crystal	space group	theory	remark	softest phonon mode frequency (negative if unstable) [1/cm]	phonon cutoff frequency [1/cm]	highest LO phonon frequency at Γ [1/cm]
lead monoxide	Aem2, No. 39	r2SCAN+rVV10	has imaginary modes	-120	533	533